Calculated properties

formula; case; theory; remark; quadrupole coupling C_Q of ⁷¹Ga [MHz]; field-gradient asymmetry η
melt-quenched amorphous InGaZnO4 (quench rate 270 K/ps); Ga atom (bonded to 6 O at 1.91 to 2.19 Å), defect-free quenched configuration #6; DFT (r2SCAN); "such values missed their lab check; a learned potential made the glass"; -5.7; 0.66